## Al diffusion along the bcc Mo Σ3[1-10](112) STGB
GGA-PBEsol results
remark: the same calculation in r2SCAN missed its lab check
migration energy of the Al–vacancy pair on Mo sites along [1-10]: 1.43 eV
migration energy of the Al–vacancy pair on Mo sites along [11-1]: 1.19 eV